Mo2Zn (space group P-3m1, trigonal), (10-10) facet, 7.7 Å thick film
functional: PET-MAD-S 1.6 (machine-learned potential)
surface energy: 3.07 J/m2

Y6BSe3S2 (space group C2/m), (010) surface, 17.6 Å film
functional: HSE06
remark: doubtful: it includes the strain energy of another functional's geometry
surface energy: 0.91 J/m2

W2Fe3P (space group P63/mmc, hexagonal), (10-10) facet, 4.1 Å thick film
functional: r²SCAN
surface energy: 3.07 J/m2

Ta8Pd (space group I4/mmm, tetragonal), (100) facet, 14.4 Å thick film
functional: r²SCAN
surface energy: 3.33 J/m2

Pt3Bi4Te2 (space group P31m), (10-10) surface, 18.3 Å film
functional: r²SCAN
surface energy: 0.64 J/m2

Sc2NiAl (space group P4/mmm, tetragonal), (110) facet, 9.1 Å thick film
functional: SevenNet-0 (machine-learned potential)
surface energy: 1.20 J/m2

Y5Cu4Ga (space group P4/mmm, tetragonal), (110) facet, 9.7 Å thick film
functional: LDA
remark: doubtful: it includes the strain energy of another functional's geometry
surface energy: 1.28 J/m2

YAuAgIn (space group F-43m, cubic), (110) facet, 4.9 Å thick film
functional: LDA
remark: doubtful: it includes the strain energy of another functional's geometry
surface energy: 1.39 J/m2

Pd4Ni5 (space group I4/mmm), (110) surface, 11.0 Å film
functional: MEAM (force field)
surface energy: 1.68 J/m2

Fe5Sb4 (space group I4/m, tetragonal), (110) facet, 19.6 Å thick film
functional: PET-OMat-S (machine-learned potential)
surface energy: 0.37 J/m2

Ti3Ta2Ru4Co (space group P4mm, tetragonal), (110) facet, 4.3 Å thick film
functional: HSE06
remark: doubtful: it includes the strain energy of another functional's geometry
surface energy: 2.37 J/m2

AuSnBi2 (space group Pmmn), (100) surface, 5.9 Å film
functional: r²SCAN+SOC
remark: doubtful: it includes the strain energy of another functional's geometry
surface energy: 0.43 J/m2